Calculated properties

## palladium(II) selenide (PdSe) [P63/mmc]
DFT-PBE results
D(E) averaged from about 0.2 eV below to about 0.2 eV above E_F: 0.465 states/eV per atom
avg. Fermi velocity v_F: 4.562 10⁵ m/s
ΔE relative to P42/m: 61.31 meV/atom

## zirconium silicon telluride (ZrSiTe) [P4/nmm], lattice fixed to that of ZrGeTe
PBE+D3(BJ) results
D(E) averaged from about 0.2 eV below to about 0.2 eV above E_F: 0.275 states/eV per atom
modulus of rigidity (Hill average): 56.03 GPa
aggregate Young's modulus Y (VRH): 137.8 GPa
second-order elastic constant C11: 159.9 GPa
second-order elastic constant C12: 43.03 GPa
second-order elastic constant C13: 67.15 GPa

## Ta2NbSi6 [C222], +2% biaxial strain parallel to (001)
DFT-PBEsol results
remark: doubtful: the average over energy may be far from the value at the Fermi level itself, and can even change the other way
D(E) averaged from about 0.2 eV below to about 0.2 eV above E_F: 0.356 states/eV per atom

## PbTaNb2O6 [Amm2]
DFT-r2SCAN results
remark: doubtful
D(E) averaged from about 0.2 eV below to about 0.2 eV above E_F: 0.318 states/eV per atom

## HfWO4 [P4/mmm]
DFT (LDA) results
D(E) averaged from about 0.2 eV below to about 0.2 eV above E_F: 0.771 states/eV per atom

## HAsTe3 [R-3]
r²SCAN+D4 results
D(E) averaged from about 0.2 eV below to about 0.2 eV above E_F: 0.440 states/eV per atom

## PtNi3Ge4 [P4/mmm], P = 15 GPa
RPBE results
D(E) averaged from about 0.2 eV below to about 0.2 eV above E_F: 0.513 states/eV per atom

## TaWMoS6 [P3m1], +0.75% biaxial strain parallel to (0001)
rVV10 results
D(E) averaged from about 0.2 eV below to about 0.2 eV above E_F: 0.284 states/eV per atom
strain energy per atom: 1.765 meV/atom
mean in-plane normal stress in the tension-positive convention: 1.921 GPa

## PbSi [I-4m2]
DFT-PBEsol results
D(E) averaged from about 0.2 eV below to about 0.2 eV above E_F: 0.496 states/eV per atom
avg. Fermi velocity v_F: 11.50 10⁵ m/s

## tellurium (Te) [Pm-3m]
DFT-PBEsol results
D(E) averaged from about 0.2 eV below to about 0.2 eV above E_F: 0.541 states/eV per atom
avg. Fermi velocity v_F: 16.18 10⁵ m/s

## NiPbS2 [P-3m1]
DFT-PBE results
D(E) averaged from about 0.2 eV below to about 0.2 eV above E_F: 0.563 states/eV per atom
avg. Fermi velocity v_F: 4.453 10⁵ m/s

## ordered Hf0.6Zr0.4N [R-3m], -0.75% biaxial strain parallel to (0001)
DFT-PBEsol results
D(E) averaged from about 0.2 eV below to about 0.2 eV above E_F: 0.310 states/eV per atom
strain energy per atom: 2.120 meV/atom
mean in-plane normal stress in the tension-positive convention: -3.720 GPa

## simple cubic Bi [Pm-3m]
DFT-PBEsol results
D(E) averaged from about 0.2 eV below to about 0.2 eV above E_F: 0.533 states/eV per atom
avg. Fermi velocity v_F: 17.22 10⁵ m/s

## Ru4Ir [P-3m1]
LAK results
D(E) averaged from about 0.2 eV below to about 0.2 eV above E_F: 0.795 states/eV per atom

## Li2F3 [R-3c]
DFT-r2SCAN results
D(E) averaged from about 0.2 eV below to about 0.2 eV above E_F: 1.225 states/eV per atom

## HfTa2NbC4 [Cmmm], -3% axial strain in the [100] direction
DFT-PBEsol results
D(E) averaged from about 0.2 eV below to about 0.2 eV above E_F: 0.319 states/eV per atom

## CuScO2 [P-6m2]
WC results
D(E) averaged from about 0.2 eV below to about 0.2 eV above E_F: 0.254 states/eV per atom
avg. Fermi velocity v_F: 2.171 10⁵ m/s

## ordered Hf0.6Ti0.4N [R-3m], +0.5% axial strain in the [11-20] direction
DFT-PBE results
D(E) averaged from about 0.2 eV below to about 0.2 eV above E_F: 0.403 states/eV per atom
strain energy per atom: 0.338 meV/atom
stress along the uniaxial loading direction (positive for tension): 1.848 GPa

## MnP-type iron monophosphide [Pnma], +2% biaxial strain parallel to (010)
vdW-DF-C09 results
remark: doubtful
D(E) averaged from about 0.2 eV below to about 0.2 eV above E_F: 0.210 states/eV per atom

## GST124 (GeSb2Te4) [R-3m]
rVV10 results
D(E) averaged from about 0.2 eV below to about 0.2 eV above E_F: 0.295 states/eV per atom
ΔE relative to I-4m2: -1.46 meV/atom

## PbZnBiCl [P-6m2], -2% biaxial strain parallel to (0001)
rev-vdW-DF2 results
D(E) averaged from about 0.2 eV below to about 0.2 eV above E_F: 0.292 states/eV per atom
mean in-plane normal stress in the tension-positive convention: -2.032 GPa

## Y4IrCuZn2 [R-3m]
DFT-PBEsol results
D(E) averaged from about 0.2 eV below to about 0.2 eV above E_F: 0.553 states/eV per atom

## Pt3PdSi4 [Pm], +0.75% axial strain in the [100] direction
DFT-PBEsol results
D(E) averaged from about 0.2 eV below to about 0.2 eV above E_F: 0.237 states/eV per atom
strain energy per atom: 0.436 meV/atom
stress along the uniaxial loading direction (positive for tension): 1.281 GPa

## zinc-blende niobium nitride
DFT (LDA) results
D(E) averaged from about 0.2 eV below to about 0.2 eV above E_F: 0.657 states/eV per atom
avg. Fermi velocity v_F: 3.960 10⁵ m/s

## ScNbSi2 [Pmc21], -1.5% biaxial strain in the (001) plane
PW91 results
D(E) averaged from about 0.2 eV below to about 0.2 eV above E_F: 0.269 states/eV per atom

## TiNbN2 [P4/mmm]
LAK results
D(E) averaged from about 0.2 eV below to about 0.2 eV above E_F: 0.464 states/eV per atom
avg. Fermi velocity v_F: 7.678 10⁵ m/s

## WCrB8 [C2/m], +2.4% biaxial strain parallel to (010)
r²SCAN+rVV10 results
D(E) averaged from about 0.2 eV below to about 0.2 eV above E_F: 0.096 states/eV per atom

## hcp Hf [P63/mmc]
DFT (LDA) results
D(E) averaged from about 0.2 eV below to about 0.2 eV above E_F: 0.810 states/eV per atom
avg. Fermi velocity v_F: 3.409 10⁵ m/s

## nickel germanide (NiGe) [Pm-3m]
WC results
D(E) averaged from about 0.2 eV below to about 0.2 eV above E_F: 0.504 states/eV per atom
avg. Fermi velocity v_F: 6.515 10⁵ m/s

## TaAl3 [I4/mmm], on the lattice of VAl3
DFT-PBE results
D(E) averaged from about 0.2 eV below to about 0.2 eV above E_F: 0.139 states/eV per atom
modulus of rigidity (Hill average): 129.3 GPa
aggregate Young's modulus Y (VRH): 312.7 GPa
second-order elastic constant C11: 315.0 GPa
second-order elastic constant C12: 136.4 GPa
second-order elastic constant C13: 89.31 GPa

## VSn2S2Se4 [C2/m]
DFT-r2SCAN results
D(E) averaged from about 0.2 eV below to about 0.2 eV above E_F: 0.444 states/eV per atom
electron spin polarization in an energy window around E_F: 64.87 %
maximum spin magnetic moment on a single atom: 1.392 μ_B

## HfWN2 [P-6m2]
rev-vdW-DF2 results
D(E) averaged from about 0.2 eV below to about 0.2 eV above E_F: 0.395 states/eV per atom
avg. Fermi velocity v_F: 6.342 10⁵ m/s